{"formula": "TiCo₂Si", "sg": "#225", "xc": "BLYP", "spin moment of Co [μB]": 1.02, "spin moment of Ti [μB]": 0.00}